Simulation summary

At the SCAN+rVV10 level, AgPtMg<sub>2</sub> [#225] shows a D(E) averaged from about 0.2 eV below to about 0.2 eV above E<sub>F</sub> of 0.289 states/eV per atom and an avg. Fermi velocity v<sub>F</sub> of 11.00 10⁵ m/s.
At the rVV10 level, Pt<sub>2</sub>TiS<sub>2</sub>Se<sub>4</sub> [#156] shows a D(E) averaged from about 0.2 eV below to about 0.2 eV above E<sub>F</sub> of 0.313 states/eV per atom.
At the HSEsol level, Sn<sub>3</sub>Co<sub>2</sub>Mn [#65] (remark: doubtful: it relaxed to a cell whose proportions differ from the given one's by over 8%) shows a D(E) averaged from about 0.2 eV below to about 0.2 eV above E<sub>F</sub> of 0.271 states/eV per atom, an electron spin polarization in an energy window around E<sub>F</sub> of 13.44 % and a max. atomic spin moment m<sub>s</sub> of 3.955 Bohr magnetons.
At the TM level, TaPb<sub>2</sub>O<sub>4</sub> [#139] (at 2 GPa) shows a D(E) averaged from about 0.2 eV below to about 0.2 eV above E<sub>F</sub> of 0.382 states/eV per atom.
According to vdW-DF-C09, Pt<sub>2</sub>ScSi<sub>2</sub> [#139] has a D(E) averaged from about 0.2 eV below to about 0.2 eV above E<sub>F</sub> of 0.594 states/eV per atom.
At the HSE06 level, Ni<sub>2</sub>Nb [#71] (+3.6% isotropic strain within the (001) plane) shows a D(E) averaged from about 0.2 eV below to about 0.2 eV above E<sub>F</sub> of 0.475 states/eV per atom and an avg. Fermi velocity v<sub>F</sub> of 5.372 10⁵ m/s.
At the HSE06 level, MnGa2Al6 [P-62m] shows a D(E) averaged from about 0.2 eV below to about 0.2 eV above E<sub>F</sub> of 0.260 states/eV per atom.
At the HSE06 level, CrB-type vanadium monoboride shows a D(E) averaged from about 0.2 eV below to about 0.2 eV above E<sub>F</sub> of 0.223 states/eV per atom and an avg. Fermi velocity v<sub>F</sub> of 4.820 10⁵ m/s.
According to optB88-vdW, CaYPt2 [P4/mmm] has a D(E) averaged from about 0.2 eV below to about 0.2 eV above E<sub>F</sub> of 0.433 states/eV per atom and an avg. Fermi velocity v<sub>F</sub> of 6.839 10⁵ m/s.
At the HSE06 level, AuRhSr<sub>2</sub>N [#123] shows a D(E) averaged from about 0.2 eV below to about 0.2 eV above E<sub>F</sub> of 0.362 states/eV per atom.
At the r2SCAN level, TaPd [P4/nmm] (+1.6% uniaxial strain along [100]) shows a D(E) averaged from about 0.2 eV below to about 0.2 eV above E<sub>F</sub> of 0.520 states/eV per atom, an avg. Fermi velocity v<sub>F</sub> of 4.660 10⁵ m/s, a strain energy E<sub>s</sub> of 1.363 meV/atom and a uniaxial normal stress (compression negative) of 1.753 GPa.
At the HSE06 level, AgSiF6 [P-1, No. 2] shows a D(E) averaged from about 0.2 eV below to about 0.2 eV above E<sub>F</sub> of 0.477 states/eV per atom.
At the rVV10 level, WNbSe<sub>2</sub>Te<sub>2</sub> [#156] shows a D(E) averaged from about 0.2 eV below to about 0.2 eV above E<sub>F</sub> of 0.584 states/eV per atom, a Voigt–Reuss–Hill shear modulus of 21.22 GPa, an isotropic Young's modulus in the Voigt–Reuss–Hill (VRH) scheme of 54.62 GPa, an elastic stiffness coefficient c<sub>11</sub> of 122.9 GPa, an elastic stiffness coefficient c<sub>12</sub> of 33.76 GPa and an elastic stiffness coefficient c<sub>13</sub> of 13.84 GPa.
According to HSE12s, Sn<sub>2</sub>InFe<sub>3</sub> [#191] (remark: not the ground state) has a D(E) averaged from about 0.2 eV below to about 0.2 eV above E<sub>F</sub> of 0.376 states/eV per atom, an electron spin polarization in an energy window around E<sub>F</sub> of -38.03 % and a max. atomic spin moment m<sub>s</sub> of 3.173 Bohr magnetons.
At the LDA level, MoCo4 [I4/m] shows a D(E) averaged from about 0.2 eV below to about 0.2 eV above E<sub>F</sub> of 1.467 states/eV per atom, an electron spin polarization in an energy window around E<sub>F</sub> of -15.85 % and a max. atomic spin moment m<sub>s</sub> of 0.837 Bohr magnetons.
At the mBEEF level, AlRuW [#151] shows a D(E) averaged from about 0.2 eV below to about 0.2 eV above E<sub>F</sub> of 0.609 states/eV per atom.
According to LDA, Rh<sub>2</sub>LaB<sub>2</sub>P [#139] has a D(E) averaged from about 0.2 eV below to about 0.2 eV above E<sub>F</sub> of 0.113 states/eV per atom.
At the r2SCAN level, IrYP [#189] shows a D(E) averaged from about 0.2 eV below to about 0.2 eV above E<sub>F</sub> of 0.419 states/eV per atom.
According to PBEsol, Ga<sub>3</sub>InBAs<sub>5</sub> [#160] has a D(E) averaged from about 0.2 eV below to about 0.2 eV above E<sub>F</sub> of 0.033 states/eV per atom.
At the optB86b-vdW level, LaMgAg2In2 [P-3m1] shows a D(E) averaged from about 0.2 eV below to about 0.2 eV above E<sub>F</sub> of 0.602 states/eV per atom.
According to r2SCAN+rVV10, HfTe<sub>2</sub> (hafnium ditelluride) [#186] (+1% isotropic strain within the (0001) plane) has a D(E) averaged from about 0.2 eV below to about 0.2 eV above E<sub>F</sub> of 0.165 states/eV per atom, a strain energy E<sub>s</sub> of 1.512 meV/atom and a mean in-plane normal stress in the tension-positive convention of 0.828 GPa.
According to PBEsol+SOC, CaMgSi (calcium magnesium silicide) [#186] has a D(E) averaged from about 0.2 eV below to about 0.2 eV above E<sub>F</sub> of 0.107 states/eV per atom.
According to LDA, MoS<sub>2</sub> (molybdenum disulphide) [#166] has a D(E) averaged from about 0.2 eV below to about 0.2 eV above E<sub>F</sub> of 0.455 states/eV per atom and an avg. Fermi velocity v<sub>F</sub> of 3.618 10⁵ m/s.
At the WC level, Au<sub>3</sub>Ni [#194] shows a D(E) averaged from about 0.2 eV below to about 0.2 eV above E<sub>F</sub> of 0.636 states/eV per atom and a ΔE (vs. P4/mmm phase) of 51.66 meV/atom.